formula; space group; system; functional; remark; result
tetragonal KAgSe; P4/nmm, #129; +5.4% shear strain between [001] and [110]; r2SCAN meta-GGA; without LO-TO splitting; maximum zone-center phonon frequency (no LO-TO splitting) 149 cm⁻¹
tetragonal ZrRuNiSi2; I-4m2, #119; -; PBEsol+DMFT; -; "largest local d moment surviving at long times in the paramagnet 0.064 μ_B; maximum equal-time d-shell moment 1.405 μ_B; quasiparticle mass renormalization 1.096"
hexagonal ZrTaAs2; P-6m2, #187; -; DFT (PBEsol); -; heat of formation -0.73 eV/atom
rhombohedral Ba2AuAs; R-3m, #166; -; DFT (PBEsol); -; cell volume per atom 36.0 Å³/atom
tetragonal SrTiPt2Sn; I-4m2, #119; -; DFT (PBEsol); -; heat of formation -0.77 eV/atom
NbZrTa2Si2; Fmm2; on the lattice of HfZrTa2Si2; vdW-DF-cx; -; D(E) averaged from about 0.2 eV below to about 0.2 eV above EF 0.650 states/eV per atom
stannite-type Cu2ZnSiTe4; -; +1.5% uniaxial strain along [110], other dimensions held; r2SCAN meta-GGA; -; "elastic strain energy 1.817 meV/atom; uniaxial normal stress (compression negative) 1.438 GPa"
VFeRhPt; Pmmm; -; DFT (PBEsol); doubtful; "D(E) averaged from about 0.2 eV below to about 0.2 eV above EF 0.575 states/eV per atom; avg. Fermi velocity vF 3.569 10⁵ m/s; spin polarisation near the Fermi level -49.88 %; Voigt–Reuss–Hill shear modulus 144.9 GPa; E_VRH 361.8 GPa; maximum atom-resolved spin moment 2.499 μ_B"